[r²SCAN] TiNbAl2Ge2 (#38), spin-orbit: if heavy: r2SCAN resistivity of a square wire of width 8 nm at 300 K, including any spin-orbit correction = 34.6 uOhm cm
[HSE06, on the structure from r2SCAN] Ca3Fe2Zr2SiO12 (#142): high-frequency dielectric constant = 3.76
[r²SCAN] RbYTe2 (#194): mass per unit volume = 4.74 g/cm3, energy relative to competing phases = -127 meV per atom, cohesion energy = 4.01 eV atom⁻¹
[HSE06] MnV2O5 (Cmcm): calculated energy gap = 1.73 eV
[r²SCAN] lead tetraborate (PbB4O7) (#31): highest principal lattice thermal conductivity (LTC) at 300 K from an r2SCAN phonon BTE calculation = 10.58 W/(m K)
[r²SCAN] TaMoNi6 (#25): net magnetization = 0.00 Bohr magnetons per atom
[r²SCAN] Ti4CN3 (#221): incompressibility = 290 GPa
[r2SCAN+rVV10] NiAs-type scandium monotelluride (#194): middle principal plasma frequency normalised by the highest = 0.71, solar absorptance of a flat surface = 58 %, daylight transmittance at a film thickness of 200 nm = 1 %, localized surface plasmon resonance quality factor −ε_1/ε_2 at 555 nm = 0.00, 555 nm reflectivity = 22 %, absolute reflectance anisotropy between polarizations at 555 nm = 2 points
[r²SCAN] (101) Nb4Fe4Si7 surface (#139): γ_surf = 2.36 J m-2
[r2SCAN+DMFT at 600 K with a fixed double counting] GdCo12B6 (#166): DMFT luminous transmittance of a 10 nm thick metallic film = 25 %, E_g from paramagnetic DMFT optics = 0.0 eV, conductivity spectral weight from 0 to 0.5 eV in DMFT, normalised to its band-theory value = 88 %, absorption coefficient at a wavelength of 5000 nm from dynamical mean-field theory = 31.5 per μm, reflectance at a wavelength of 5000 nm from dynamical mean-field theory = 87 %, α_sol (flat surface, DMFT) = 39.3 %
[r2SCAN+U] YMoO3 (#62): volume per atom = 12.4 Å3/atom
[r²SCAN] MgBeSi2P4 (#82): calculated energy gap = 1.57 eV